MoTaHfC$_3$ (space group #164), at 10 GPa by PBEsol => mean density of states in a window of roughly ±0.4 eV centred on E$_F$ 0.336 states/eV per atom
AuHO2, sheet, +0.75% uniaxial strain along a shortest lattice vector by r2SCAN (remark: doubtful) => ionization potential (IP) 6.71 eV